[r2SCAN+rVV10] antipolar Pbca phase of HfO2 with Ho substituted on 6.25% of the cation sites and 1.56% of the O sites vacant for charge compensation, fully relaxed Hf30Ho2O63 supercell, one special quasi-random structure: effective coordination number of Ho = 6.9, mean bond length of Ho = 2.283 Å, effective coordination number of Hf = 6.7, mean bond length of Hf = 2.127 Å, effective coordination number of O = 3.4, mean bond length of O = 2.132 Å